Simulation summary

When rhombohedral perovskite lanthanum cobalt oxide is calculated with r²SCAN, the magnetic moment is 0.00 μB per atom. When LaCoO3 (phase not stated) is measured, the saturation moment per atom is 0.14 μB (film, 10 K, epitaxially strained on LSAT(111)). We ran HSE06 on Sr2GeO4 [P21/c] and found that its magnetic moment is 0.00 μB per atom. We ran r2SCAN+rVV10 on CaRu2As2 [I4/mmm] and found that its magnetic moment is 0.00 μB per atom. When CuZn2F5 [Cmcm] is calculated with r2SCAN0, the magnetic moment is 0.00 μB per atom. We ran r2SCAN+rVV10 on BaMgGe [P4/nmm] and found that its magnetic moment is 0.00 μB per atom. We ran r2SCAN+D4 on Bi2Se [P-3m1] and found that its magnetic moment is 0.00 μB per atom. We ran revTPSS on Heusler Cu2TiAl and found that its magnetic moment is 0.00 μB per atom. When rhombohedral LAO [R-3c] is calculated with r2SCANh, the magnetic moment is 0.00 μB per atom. When CrCoSi [Pnma] is calculated with r²SCAN, the magnetic moment is 0.00 μB per atom. We ran r²SCAN on LaPd2Ga [Pnma] and found that its magnetic moment is 0.00 μB per atom. When ordered In0.125Ga0.875N [Cm] is calculated with r²SCAN, the magnetic moment is 0.00 μB per atom. When Fe2GeO4 [Fd-3m] is calculated with r2SCANh (remark: the magnetic order is undecided), the magnetic moment is 0.00 μB per atom. We ran r²SCAN on K2HgSnTe4 [I-42m] and found that its magnetic moment is 0.00 μB per atom. When MnTi2S6 [C2/m] is calculated with r2SCAN+rVV10, the magnetic moment is 0.00 μB per atom. When Gd2ZrO5 [P21/c] is calculated with HSE06 (remark: the magnetic order is undecided), the magnetic moment is 0.00 μB per atom. When Zr2Co2Zn [Immm] is calculated with r²SCAN, the magnetic moment is 0.00 μB per atom. When Cu2HgSnSe2S2 [C2] is calculated with HSE06, the magnetic moment is 0.00 μB per atom. When MgSb2O4 [P42/mbc] is calculated with r²SCAN, the magnetic moment is 0.00 μB per atom. When Ho2NiMnO6 double perovskite is calculated with r2SCAN+U (remark: 4f moments left out), the magnetic moment is 0.50 μB per atom. When dicobalt germanide (Co2Ge) [Pnma] is calculated with r²SCAN (remark: the magnetic order is undecided), the magnetic moment is 0.57 μB per atom. When TaAl2 [Pnma] is calculated with r²SCAN, the magnetic moment is 0.00 μB per atom. When magnesium indium oxide (MgIn2O4) [Pnma] is calculated with r²SCAN, the magnetic moment is 0.00 μB per atom. We ran r²SCAN on ScTi4N5 [C2/m] and found that its magnetic moment is 0.00 μB per atom. When FeSb3O7 [C2221] is calculated with r²SCAN, the magnetic moment is 0.00 μB per atom.